{"formula": "bare (111)-oriented nickel surface", "case": "ordered monolayer of the phosphonic acid C18H39O3P (R-PO(OH)2 → RPO3* + H2, R = octadecyl), 4.81 molecules per nm², 1 per cell", "xc": "optB88-vdW on rev-vdW-DF2 geometries", "remark": "not checked against measurements; uncertain by about 0.2 μB", "m_spin(coated FM slab) − m_spin(uncoated FM slab) [μB per molecule]": 0.6}